With r²SCAN, we obtain for Cu$_2$GeSeS$_2$ [Cc] a cell volume per atom of 19.3 Å³ per atom.
With WC, we obtain for PtNi$_3$Si$_2$ [P$\bar{6}$m2] (P = 1.5 GPa) a cell volume per atom of 11.8 Å³ per atom.
With MACE-MPA-0 (machine-learned potential), we obtain for Ni4In3 [I4/mmm] (remark: doubtful: it relaxed to a cell whose proportions differ from the given one's by over 8%) a bulk elastic modulus of 99 GPa.
Calculations on TaNi6Sb [P4/mmm] with r²SCAN yield a softest optical mode frequency at q = 0 (negative if unstable) of 108.0 cm-1.
Calculations on VNi$_5$ [Cmmm] (uniaxial strain ∥ [001]: -1.5%) with AM05 yield a DOS within ~0.2 eV of E$_F$ of 1.108 states/eV per atom.
With PBEsol, we obtain for omega-phase Ti a mean Fermi velocity ⟨v$_F$⟩ of 2.284 10⁵ m/s.
Calculations on Sc3Ga2N5 [I-4m2] (-2.4% biaxial strain in the (001) plane) with LDA yield a calculated E$_g$ (direct) of 1.761 eV.
Calculations on AsF$_3$ [Ama2] with r2SCAN+D3(BJ) yield a strong-absorption edge at α = 10 × 10⁴ cm⁻¹ of 6.210 eV, a reflectance (589 nm) of 5.164 %, a RI at 589 nm of 1.588, a 589 nm extinction coefficient of 0.000, a RI at 193 nm of 2.490 and a 193 nm extinction coefficient of 0.563.
Calculations on Zr$_2$W$_2$N$_3$ [C2/m] (uniaxial strain ∥ [100]: +0.8%) with PBEsol yield a DOS within ~0.2 eV of E$_F$ of 0.252 states/eV per atom, an E(ε) − E(0) of 0.742 meV/atom and a σ (uniaxial, tension positive) of 2.384 GPa.
With r2SCANh, we obtain for Cu3AgCd2Si2S8 [C2] a calculated E$_{gap}$ of 2.04 eV.
Calculations on wurtzite GeC [P6$_3$mc] (-2.25% biaxial strain in (0001), no Poisson relaxation) with LDA yield an E(ε) − E(0) of 21.04 meV/atom and a mean in-plane stress (negative in compression) of -13.24 GPa.
Calculations on Ba$_2$NiAg$_3$Si$_2$ [P3m1] (P = 6 GPa) with PBEsol+DMFT yield a long-time d-shell moment in the paramagnet (maximum over sites) of 0.063 μB, a highest instantaneous on-site magnetic moment of the d electrons of 0.918 μB and a quasiparticle mass enhancement of 1.105.
Calculations on Au$_4$AgSn [C2/m] with MS1 yield a DOS within ~0.2 eV of E$_F$ of 0.245 states/eV per atom.
Calculations on SeS [P1] (+3% isotropic strain within the (001) plane) with LDA yield a CBM effective mass of 0.79 m_e.
With r²SCAN, we obtain for Pb4SnSTe4 [I4/mmm] (-1.6% uniaxial strain along [001]) a calculated E$_{gap}$ of 0.53 eV.
With r²SCAN, we obtain for RbLaV$_2$O$_6$ [Fm$\bar{3}$m] an E$_f$ of -2.85 eV/atom.